## CaY$_{2}$ScAl$_{3}$HfO$_{12}$ (No. 73)
PBEsol, at the ground state's structure results
Ce(III) 5d level depth below E$_{C}$ (est.): 0.68 eV

## BaSrSF$_{2}$ (No. 38)
r2SCAN+U, at the ground state's structure results
Ce(III) 5d level depth below E$_{C}$ (est.): 0.64 eV